First-principles data

Crystal; Space group; Theory; Remark; Result
Nb7Co6; R-3m; PBEsol; -; volume 13.8 Å³/atom
ordered LiIn0.5Al0.5STe0.5Se0.5; P1, #1; PET-MAD-S 1.6 (machine-learned potential); without LO-TO splitting; top optical phonon 448 cm-1
CuInSnTe4; I-4; MACE-MPA-0 (machine-learned potential); -; volume 33.9 Å³/atom
carbon diselenide; Pnma, #62; r2SCAN+D3(BJ); -; volume 29.2 Å³/atom